Calculated properties

HSE06-D3(BJ)//r2SCAN+rVV10 run on α-cristobalite SiO2(101) with 4.9 single silanols per nm², reaction O-SiH2(NEt2)* + H → O-SiH2(NEtCHMe)* + H2 (hydrogen abstraction by a radical; following O-H* + SiH2(NEt2)2 → O-SiH2(NEt2)* + HNEt2; the grafted Si is bonded to one O of the surface), 1.63 nm² cell finished: calculated HOMO–LUMO gap of the thin slab before reaction (including surface states) = 6.03 eV, position of the slab's highest filled level on the vacuum scale prior to the reaction step = -6.90 eV, energy of the slab's lowest unoccupied state relative to the vacuum level before reaction = -0.88 eV, calculated transition-state bandgap of the thin slab with surface states included = 3.09 eV, calculated thin-slab band gap with surface states for the product surface after any gaseous product has desorbed = 3.10 eV, ε_HOMO of the product slab relative to the vacuum level after removal of any volatile product = -4.32 eV
HSE06 on r2SCAN geometries run on amorphous form of InGaZnO₄, Zn atom (bonded to 5 O; 3.42 Å from the defect) at interstitial H (charge -1; as H on metal; nearest metals In at 1.9 Å, In at 2.0 Å, Zn at 3.3 Å, Zn at 3.3 Å and Ga at 3.3 Å) (remark: such values missed their lab check; a learned potential made the glass; usually not the lowest form at this charge) finished: ⁶⁷Zn quadrupole coupling constant (C_Q) = 20.4 MHz